Q: What does HSE06 hybrid DFT give for the point defect Sc_Si in β-silicon nitride (P63/m) (charge 0, spin 1/2, about Cs symmetry, nucleus: Sc with 4 N at 1.97 to 2.06 Å, part of the defect, 2.06 Å from the atom with the most spin) (remark: transition-metal guests' couplings missed their lab check)?
A: The isotropic ⁴⁵Sc hyperfine coupling a is -19.0 MHz and the axial ⁴⁵Sc hyperfine coupling b (A∥ = a + 2b) is 2.62 MHz.